Simulation summary

cubic Y2O3 in Ia-3, Zr on Y's site next to Zr on Y's site by PBE0 -> transition level above valence band (+2/0) 5.22 eV, transition level above valence band (0/-1) 5.82 eV, transition level above valence band (-1/-2) 5.97 eV
SnMg2GeN4 in Pmn21, #31, Al substituting for Sn (Al_Sn) by r2SCAN with HSE06 band edges (remark: further charges may be stable) -> transition level above valence band (0/-1) 0.97 eV, transition level below conduction band (0/-1) 1.76 eV
chalcopyrite cadmium tin diarsenide, Li substituting for Cd (Li_Cd) by r2SCAN+rVV10 with HSE06 band edges -> transition level above valence band (0/-1) 0.02 eV, transition level below conduction band (0/-1) 0.25 eV
C8H4F3N in P21/c, #14, H vacancy defect (v_H), 4e site (0.1, 0.15, 0.89) by HSE06 -> transition level above valence band (+1/0) 2.49 eV, transition level below conduction band (+1/0) 2.28 eV, transition level above valence band (0/-1) 4.56 eV, transition level below conduction band (0/-1) 0.21 eV
Ba2GeSb4S10 in P42/mbc, K on Ba's site by DD-RSH-CAM -> transition level above valence band (+1/-1) 0.46 eV, transition level below conduction band (+1/-1) 1.67 eV
yttrium tungsten nitride YWN3 in C2/c, #15, interstitial N (N_i) by r2SCAN with HSE06 band edges (remark: further charges may be stable) -> transition level above valence band (+3/+1) 0.95 eV, transition level below conduction band (+3/+1) 2.42 eV, transition level above valence band (+1/0) 1.43 eV, transition level below conduction band (+1/0) 1.95 eV, transition level above valence band (0/-1) 1.82 eV, transition level below conduction band (0/-1) 1.56 eV
aluminium nitride, complex of a N vacancy defect and Zr substituting for Al (v_N–Zr_Al) by r²SCAN -> transition level above valence band (+3/+2) 0.04 eV, transition level above valence band (+2/+1) 2.09 eV, transition level above valence band (+1/0) 2.70 eV, transition level above valence band (0/-1) 3.68 eV, transition level above valence band (-1/-2) 4.35 eV
stannite InZn2CuSe4, Mg substituting for Cu (Mg_Cu) by r2SCAN with HSE06 band edges -> transition level above valence band (+1/0) 1.42 eV, transition level below conduction band (+1/0) 0.01 eV
α-aluminium oxide, Si substituting for Al (Si_Al) by HSE06 (remark: some electrons of Si_Al(-2) may be the host's own) -> transition level above valence band (-1/-2) 7.74 eV, transition level below conduction band (-1/-2) 0.37 eV
calcium titanium nitride Ca4TiN4 in P-1, #2, Sm substituting for Ca (Sm_Ca), crystallographic site 2i, (x, y, z) = (0.27, 0.52, 0.93) by r2SCAN with HSE06 band edges (remark: 4f levels left out) -> transition level above valence band (+1/0) 2.33 eV, transition level below conduction band (+1/0) 0.15 eV
Sr5SeS4 in C2/m, #12, N substituting for Se (N_Se) by HSE06 -> transition level above valence band (+1/0) 0.77 eV, transition level below conduction band (+1/0) 2.52 eV, transition level above valence band (0/-1) 1.75 eV, transition level below conduction band (0/-1) 1.54 eV
magnesium mercury sulfide MgHg2S3 in Imm2, #44, interstitial S (S_i) by HSE06 (remark: further charges may be stable) -> transition level above valence band (+4/+2) 0.05 eV, transition level below conduction band (+4/+2) 1.49 eV, transition level above valence band (+2/0) 0.55 eV, transition level below conduction band (+2/0) 0.99 eV